Calculated properties

SrCo2As2 (strontium cobalt arsenide) in No. 139, (101) facet, 11.1 Å slab | GGA-PBEsol | E_surf 1.09 J m⁻²